- reaction of the [Cu(H2O)4]⁺ cation with the C4H5NO4²⁻ dianion in water to produce [Cu(C4H5NO4)(H2O)]⁻ plus 3 H2O, ligand, in any protonation state: iminodiacetate: r²SCAN-D4/SMD//B3LYP-D4 with no outer waters (remark: the same calculation in ωB97M-V/SMD missed its lab check; the method's mean absolute error on like measurements is 8.8 log units) log10 of the binding constant at 25 °C 13.5
- formation of [Ga(C2H3N3)(H2O)5]³⁺ from [Ga(H2O)6]³⁺ and C2H3N3 in water with loss of H2O, ligand, in any protonation state: 1,2,3-triazole: PBE0-D3(BJ)/SMD//B3LYP-D4 with no outer waters (remark: the same calculation in ωB97M-V/SMD missed its lab check; the method's mean absolute error on like measurements is 8.8 log units) log10 of the binding constant at 25 °C 2.1
- aqueous equilibrium [CeF6]²⁻ + F⁻ ⇌ [CeF7]³⁻: r²SCAN-D4/SMD//B3LYP-D4 with 12 explicit outer waters (remark: the same calculation in ωB97M-V/SMD missed its lab check; the method's mean absolute error on like measurements is 1.9 log units) log10 of the binding constant at 25 °C 0.6
- the aqueous equilibrium [Zn(H2O)6]²⁺ + HO2⁻ ⇌ [Zn(HO2)(H2O)5]⁺ + H2O, ligand, in any protonation state: peroxide: PBE0-D3(BJ)/SMD//B3LYP-D4 with 12 explicit outer waters (remark: the same calculation in ωB97M-V/SMD missed its lab check; the method's mean absolute error on like measurements is 2.2 log units) log10 of the binding constant at 25 °C 4.7
- ligand-exchange equilibrium [Au(H2O)4]³⁺ + C3H2O4²⁻ ⇄ [Au(C3H3O4)(OH)(H2O)2]⁺ + H2O in aqueous medium, ligand, in any protonation state: malonate: DLPNO-CCSD(T)/CBS//B3LYP-D4 plus ωB97M-V/SMD solvation with no outer waters (remark: the same calculation in ωB97M-V/SMD missed its lab check; the method's mean absolute error on like measurements is 9.5 log units) log10 of the binding constant at 25 °C 47.6
- the aqueous equilibrium [Mg(H2O)6]²⁺ + H3SiO4⁻ ⇌ [Mg(H3SiO4)(H2O)5]⁺ + H2O, ligand, in any protonation state: silicate: ωB97M-V/SMD//B3LYP-D4 with no outer waters (remark: this method missed its lab check; the method's mean absolute error on like measurements is 8.1 log units) log10 of the binding constant at 25 °C 7.8, standard Gibbs energy of reaction at 25 °C -44.6 kJ/mol
- binding of Cl⁻ to [YCl(H2O)7]²⁺ in aqueous solution to form [YCl2(H2O)6]⁺ and H2O: PBE0-D3(BJ)/SMD//B3LYP-D4 with no outer waters (remark: the same calculation in ωB97M-V/SMD missed its lab check; the method's mean absolute error on like measurements is 8.8 log units) log10 of the binding constant at 25 °C 5.6
- NH3 binding to [Ru(NH3)4(H2O)2]²⁺ in water (giving [Ru(NH3)5(H2O)]²⁺ + H2O): PBE0-D3(BJ)/SMD//B3LYP-D4 with 12 explicit outer waters (remark: the same calculation in ωB97M-V/SMD missed its lab check; the method's mean absolute error on like measurements is 2.2 log units) log10 of the binding constant at 25 °C 5.4
- formation of [Co(NH3)2(H2O)4]³⁺ from [Co(NH3)(H2O)5]³⁺ and NH3 in water with loss of H2O: ωB97M-V/SMD//B3LYP-D4 with 12 explicit outer waters (remark: this method missed its lab check; the method's mean absolute error on like measurements is 1.8 log units) log10 of the binding constant at 25 °C 8.8, standard Gibbs energy of reaction at 25 °C -50.1 kJ/mol
- the aqueous equilibrium [SnF(H2O)5]³⁺ + F⁻ ⇌ [SnF2(H2O)4]²⁺ + H2O: ωB97M-V/SMD//B3LYP-D4 with 12 explicit outer waters (remark: this method missed its lab check; the method's mean absolute error on like measurements is 1.8 log units) log10 of the binding constant at 25 °C 8.3, standard Gibbs energy of reaction at 25 °C -47.5 kJ/mol
- reaction [RuF4(H2O)2]⁻ + F⁻ ⇌ [RuF5(H2O)]²⁻ + H2O in aqueous solution: r²SCAN-D4/SMD//B3LYP-D4 with no outer waters (remark: the same calculation in ωB97M-V/SMD missed its lab check; the method's mean absolute error on like measurements is 8.8 log units) log10 of the binding constant at 25 °C 7.8
- formation of [In(C2H3N3)2(H2O)4]³⁺ from [In(C2H3N3)(H2O)5]³⁺ and C2H3N3 in water with loss of H2O, ligand, in any protonation state: 1,2,4-triazole: r²SCAN-D4/SMD//B3LYP-D4 with 12 explicit outer waters (remark: the same calculation in ωB97M-V/SMD missed its lab check; the method's mean absolute error on like measurements is 1.9 log units; a structure keeps a stray imaginary mode) log10 of the binding constant at 25 °C 0.8